Calculated properties

| Formula | Space group | System | Theory | Remark | Result |
|---|---|---|---|---|---|
| SrNbO3 | P63mc | at 15 GPa | r²SCAN | doubtful: the k-mesh, or the interpolation on it, may be too coarse | average DOS within approximately ±0.2 eV of the Fermi level 0.042 states/eV per atom |
| CaInF6 | Fm-3m | - | MACE-MPA-0 (machine-learned potential) | - | cell volume per atom 22.2 A^3/atom |
| Pb4Hg4Se2Te3S3 | Pm | - | PBEsol | doubtful: the result may have an error that comes from the set-up or the analysis | avg. 1NN shell distance (Hg site) 2.963 angstrom |
| Ta4VMn5 | P4/mmm | +2% biaxial strain in the (001) plane | HSE06 | - | average DOS within approximately ±0.2 eV of the Fermi level 0.190 states/eV per atom; strain-induced change in total energy 19.54 meV/atom; mean biaxial stress (tension positive) 10.97 GPa |
| Hf3S5Te | P3m1 | +1.5% shear strain between [11-20] and [0001] | HSE06+D3(BJ) | - | theoretical band gap 0.00 eV |
| Cr2NiSn3 | Cmmm | - | r²SCAN | doubtful: the cell is unstable against strain in DFT | modulus of rigidity (Hill average) 50.13 GPa; E_VRH 126.2 GPa; Poisson's ratio ν_H in the Hill approximation 0.258; v_L (polycrystal) 4.575 km/s; transverse elastic wave velocity in the polycrystal 2.612 km/s; Debye temperature Θ_D from the average sound velocity 320.8 K |
| Ba2NbSnO6 | P4/mmm | - | r²SCAN | - | formation enthalpy -2.78 eV/atom |
| TaRuFeAl | F-43m | - | MACE-MPA-0 (machine-learned potential) | without LO-TO splitting | highest Γ-point phonon frequency 313 cm⁻¹ |
| Pd5AuIn3 | P63/mcm | at 2.5 GPa | PBEsol | - | average DOS within approximately ±0.4 eV of the Fermi level 0.356 states/eV per atom |
| ZrNb3N4 | Pm-3m | - | r²SCAN | - | formation enthalpy -1.35 eV/atom |
| InAlNSb | P3m1 | - | WC | - | theoretical band gap 0.00 eV |
| Tl4Sb3PS4 | Cm | - | r²SCAN | - | average DOS within approximately ±0.4 eV of the Fermi level 0.159 states/eV per atom |
| FeNi4Cd3 | P4/mmm | on the lattice of FeNi4Zn3 | PBEsol | - | average nearest-neighbor distance 2.457 angstrom; mean bond length between the Cd site and its 12 nearest neighbours 2.565 angstrom |
| SmCsSe2 | R-3m | - | SCAN+rVV10 | - | formation enthalpy -1.86 eV/atom |
| rocksalt ZnPo | - | - | PBEsol+SOC | - | theoretical band gap 0.00 eV |
| ilmenite-type CaSnO3 | - | +1.5% shear strain between [0001] and [1-100] | rigid-ion Morse (force field) | - | strain-induced change in total energy 0.596 meV/atom; shear stress 0.945 GPa |